Computed values

Crystal, Case, Functional, Remark, Result
Ge (Fd-3m) doped with 0.781 at.% substitutional Sb (3.4×10²⁰ cm⁻³), "neutral dopants in a periodic supercell, undoped r2SCAN lattice parameters, without SOC, CBM taken at L", LAK on r2SCAN geometries, not checked against measurements, shift of the valence band edge on doping (aligned at the host's cores) -0.026 eV; spectral weight kept by the valence band edge 100 %; share of the valence band edge on Sb 1.0 %; shift of the conduction band edge on doping (aligned at the host's cores) -0.034 eV; spectral weight kept by the conduction band edge 99 %; share of the conduction band edge on Sb 1.8 %
bare NiAl(110), "Cl atom (in Cl2HSi; bonded to Si; one of 2 alike) of reacted SiHCl3 (split into Cl2HSi (on Ni) and Cl (on Al and Ni)), coverage 1.08 per nm²", PBEsol ΔSCF on r2SCAN+rVV10 geometries, not checked against measurements; other products may be lower, "core-level Cl 2p3/2 binding-energy shift (relative to Cl bonded to Si in gaseous SiHCl3, after adding the adsorbate-free surface's work function) -2.63 eV"
InGaZnO4 (amorphous), "Ga atom (bonded to 4 O at 1.82 to 1.87 Å), defect-free quenched configuration #8", r2SCAN with semicore states, such values missed their lab check; a learned potential made the glass, quadrupole coupling C_Q of ⁷¹Ga 14.7 MHz
amorphous In-Ga-Zn oxide (In:Ga:Zn = 2:2:1), "Zn atom (bonded to 5 O; 2.51 Å from the defect) at interstitial H (charge -1; as a hydroxyl; nearest metals Zn at 2.5 Å, In at 2.6 Å, In at 2.6 Å, Zn at 2.9 Å and Ga at 3.0 Å)", HSE06 on r2SCAN geometries, "such values missed their lab check; a learned potential made the glass; metals trap two of the electrons, and in HSE06 such forms are almost never as stable as charge +1; includes a lasting rearrangement of the glass", quadrupole coupling C_Q of ⁶⁷Zn 12.4 MHz
the reaction 3 Mo(CO)6(g) + 1/3 Si3H8(g) → Mo3Si(s) + 18 CO(g) + 4/3 H2(g), -, ωB97M(2) with measured sublimation enthalpies and rev-vdW-DF2's formation energy of the solid, the same calculation in ωB97M-V missed its lab check, reaction enthalpy at 298 K 7.59 eV
reaction MoCp(CO)2(NO)* → MoCp(CO)(NO)* + CO* on Mo(111), -, harmonic transition-state theory on rev-vdW-DF2, this method missed its lab check on barriers; it probably has a faster way to split, "log10 of the forward rate constant in s⁻¹ (200 °C) 11.9; log10 of the forward rate constant in s⁻¹ (300 °C) 12.2; log10 of the forward rate constant in s⁻¹ (400 °C) 12.3; log10 of the backward rate constant in s⁻¹ (300 °C, per site at unit coverages) 9.4; log10 of the reaction probability per collision from the gas (300 °C) 0.0"
an extra Co atom in amorphous TiO2, "charge +3, mean over cells", r2SCAN+rVV10 on r2SCAN geometries, not checked against measurements; a learned potential made the glass; an electronic state is unsure, barrier to migrate 10 Å from its lowest site 2.09 eV
Hf0.5Zr0.5O2 in the centrosymmetric orthorhombic Pbcn structure with gallium substituting for 6.25% of the cations and fluorine for 3.12% of the anions, "zero external stress, random alloy modelled by one Hf15Zr15Ga2O62F2 SQS", r2SCAN+rVV10, not checked against measurements, shortest edge of the pseudocubic cell 4.939 Å; middle edge of the pseudocubic cell 5.181 Å; longest edge of the pseudocubic cell 5.663 Å